Simulation summary

Compound; Case; Theory; Remark; Reaction energy [eV]
•Si≡(Ge,O,Si) dangling bond near the interface of the HfO2/SiO2/Si0.75Ge0.25(001) stack with the Si0.75Ge0.25 strained to Si; 0.6 Å into the Si0.75Ge0.25 from interface 1, the upper (001) face of Si0.75Ge0.25 against SiO2, total charge -1, reaction: Si-H + H in a bond of the channel → bare Si + H2; DFT-HSE06; "one path at one site in one model; the bonds that change differ from those named; an end point may not be fully relaxed; this method missed its lab check"; -0.96
a Ge dangling bond (backed by three Ge) near the interface of Al2O3 on Ge(001); 0.6 Å into the Ge from interface 2, the lower (001) face of Ge against Al2O3, total charge +1, reaction: Ge-H + H on an anion → bare Ge + H2; HISS; "one path at one site in one model; the end was held apart, and is no minimum; the path dips below its start; the reactants have a lower arrangement; not checked against measurements"; 2.34
an O vacancy near the interface of amorphous HfO2 on amorphous InGaZnO4; 5.6 Å into the amorphous HfO2 from interface 2, total charge +2, reaction: H in the O vacancy + H on a nearby anion → the vacancy + H2; HISS; "one path at one site in one model; the H2 is bound to the site; an end point may not be fully relaxed; may include a change elsewhere in the stack; the path dips below its end; the reactants have a lower arrangement; not checked against measurements"; -0.63
SiO2/Si(001) interface with a nearby oxygen vacancy; 0.0 Å into the Si from interface 1, total charge 0, reaction: Si-Si + HF → Si-F + H-Si; r²SCAN+rVV10; "one path at one site in one model; an end point may not be fully relaxed; the path dips below its start; the path dips below its end; the reactants have a lower arrangement; not checked against measurements"; -0.18
SiO2/Si0.75Ge0.25(110) interface with the Si0.75Ge0.25 strained to Si; Si dangling bond (backed by three Si, a centre of the Pb family) near the interface, 0.9 Å into the Si0.75Ge0.25 from interface 1, total charge 0, reaction: Si• + H2 → Si-H + H; r²SCAN+rVV10; "one path at one site in one model; the released atom ends up bonded, not free; the reactants have a lower arrangement; the products have a lower arrangement; the same calculation in HSE06 missed its lab check"; 0.17
near-interface regular Ga–O bond, a-HfO2 on a-InGa3Zn2O8; 2.2 Å into the amorphous InGa3Zn2O8 from interface 1, total charge 0, reaction: Ga-O + NH3 → Ga-NH2 + H-O; DFT-r2SCAN; "one path at one site in one model; the products have a lower arrangement; not checked against measurements"; 1.02
an As dangling bond (backed by one Al, one Ga and one In) near the interface of Al2O3 on As-terminated In0.5Ga0.5As(001); 1.0 Å into the In0.5Ga0.5As from interface 2, the lower As-terminated (001) face of In0.5Ga0.5As against Al2O3, total charge 0, reaction: As-H + HF → As-F + H2; DFT-r2SCAN; "one path at one site in one model; an end point may not be fully relaxed; the path dips below its start; not checked against measurements"; 0.89
near-interface regular Zn–O bond, a-HfO2 on a-InGaZn4O7; 1.9 Å into the amorphous InGaZn4O7 from interface 2, total charge 0, reaction: among the atoms of Zn-O + HF, a step that breaks Zn-O, Zn-F, O-Hf, Hf-O and O-H and forms Zn-F, O-Hf, O-H and Hf-O; DFT-HSE06; "one path at one site in one model; may include a change elsewhere in the stack; not checked against measurements"; 0.38
N dangling bond (backed by two Ga and one Al) near the interface of Si3N4 on the polar faces of Al0.25Ga0.75N; 1.0 Å into the Al0.25Ga0.75N from interface 2, the N face, (000-1), of Al0.25Ga0.75N against Si3N4, total charge 0, reaction: N• + H2 → N-H + H; HISS; "one path at one site in one model; the dangling bond's spin starts on another atom; the bonds that change differ from those named; the released atom ends up bonded, not free; an end point may not be fully relaxed; the path dips below its start; the path dips below its end; not checked against measurements"; -0.45
three-coordinated Si dangling-bond site (all three neighbours Si) near the interface of HfO2/SiO2 on a Si(001) substrate; 0.6 Å into the Si from interface 4, the lower (001) face of Si against SiO2, total charge 0, reaction: Si• + H2 → Si-H + H; r²SCAN+rVV10; "one path at one site in one model; the released atom ends up bonded, not free; an end point may not be fully relaxed; the path dips below its end; the same calculation in HSE06 missed its lab check"; 0.33
N dangling bond (backed by three Ga) near the interface of Al2SiO5 on GaN(0001); 1.1 Å into the GaN from interface 2, the N face, (000-1), of GaN against Al2SiO5, total charge 0, reaction: among the atoms of N• + H2, a step that breaks N-H and forms N-H; DFT-r2SCAN; "one path at one site in one model; not checked against measurements"; 0.00
a regular Ga-O bond near the interface of amorphous Al2O3 on amorphous In3GaZn2O8; 0.4 Å into the amorphous Al2O3 from interface 1, total charge 0, reaction: Ga-O + NH3 → Ga-NH2 + H-O; r²SCAN+rVV10; "one path at one site in one model; the products have a lower arrangement; not checked against measurements"; 1.48
Si dangling bond with two C back-bonds and one N back-bond near the nitridated SiO2/4H-SiC(11-20) interface; 0.6 Å into the 4H-SiC from interface 1, total charge -1, reaction: Si-H + H in a bond of the channel → bare Si + H2; DFT-HSE06; "one path at one site in one model; this method missed its lab check"; -1.30
Ga dangling bond back-bonded to three N atoms near the HfO2/GaN(0001) interface; 0.7 Å into the GaN from interface 1, the Ga face, (0001), of GaN against HfO2, total charge 0, reaction: Ga• + H2 → Ga-H + H; DFT-r2SCAN; "one path at one site in one model; the end was held apart, and is no minimum; the released atom ends up bonded, not free; not checked against measurements"; 0.82
regular Si-Si bond near the interface of SiO2 on relaxed Si0.25Ge0.75(001); 0.7 Å into the Si0.25Ge0.75 from interface 2, total charge 0, reaction: Si-Si + H2 → Si-H + H-Si; RPBE; "one path at one site in one model; not checked against measurements"; -0.35
a Ge dangling bond (backed by two O and one Ge) near the interface of GeO2 on Ge(001) (model 2); 1.1 Å into the amorphous GeO2 from interface 1, total charge 0, reaction: Ge• + HF → Ge-F + H; HISS; "one path at one site in one model; an end point may not be fully relaxed; the path dips below its start; not checked against measurements"; 0.99